Simulation summary

LAK on r2SCAN geometries run on C-doped GaP (F-43m, 6.25% of P sites substituted, 1.5×10²¹ cm⁻³), periodic array of neutral dopants, at the undoped r2SCAN lattice, no spin-orbit coupling (remark: not checked against measurements) finished: Fermi level position below the valence band maximum of the undoped host at the same hole concentration with a jellium background = 0.321 eV